compound, space group, functional, median energy of optical transitions [eV]
Mg2AlBiO6, R3, r²SCAN, 8.146